[HSE06 hybrid DFT] WCo2Ni(100) surface in I-4m2, 7.1 Å film (remark: doubtful: it includes the strain energy of another functional's geometry): surface energy = 2.60 J/m²
[r2SCAN meta-GGA] SrCuZnGe2(100) surface in P4/nmm, 6.4 Å film: surface energy = 0.86 J/m²
[DFT (PBEsol)] Sc2TaNbGe2(001) surface in P-4m2, 14.7 Å film: surface energy = 1.16 J/m²
[DFT (PBEsol)] MoRu3Ni2(010) surface in Amm2, 8.0 Å film: surface energy = 3.13 J/m²